First-principles data

2H-MoTe2 (P63/mmc) with Ta on 12.5% of the Mo sites (1.6×10²¹ cm⁻³), bulk layered crystal, periodic array of neutral dopants, at the undoped r2SCAN+rVV10 lattice, site symmetry -6m2 | r2SCAN+rVV10 (remark: not checked against measurements) | average first-shell distance around tantalum: 2.755 angstrom | Ta off-center displacement: 0.00 angstrom | mean bond distance between the atom to be replaced and its first neighbours in the perfect host crystal: 2.722 angstrom
2H-MoS2 (P63/mmc) with Ta on 12.5% of the Mo sites (2.3×10²¹ cm⁻³), bulk layered crystal, periodic array of neutral dopants, at the undoped r2SCAN+rVV10 lattice, site symmetry -6m2 | r2SCAN+rVV10 (remark: not checked against measurements) | average first-shell distance around tantalum: 2.427 angstrom | Ta off-center displacement: 0.00 angstrom | mean bond distance between the atom to be replaced and its first neighbours in the perfect host crystal: 2.405 angstrom